Simulation summary

compound; case; method; remark; harmonic wavenumber [cm-1]
SiO2(101) (α-cristobalite, 4.9 single silanols/nm²); "band of the torsion of OH bonded to Hf (the lower in wavenumber of 2 such; one mode per cell) at the reacting site after the step O-Hf(C5H5)(NMe2)(OH)* + H2O → O-Hf(C5H5)(OH)2* + HNMe2 (earlier: HfCp(NMe2)3 binds at O-H and loses NMe2 as HNMe2, then H2O replaces the grafted group's NMe2 with OH, releasing HNMe2), 1.6 nm² per periodic cell"; rev-vdW-DF2; "such values missed their lab check in r2SCAN+rVV10; the product may have lower forms; less sure, as it couples to atoms that were held"; 463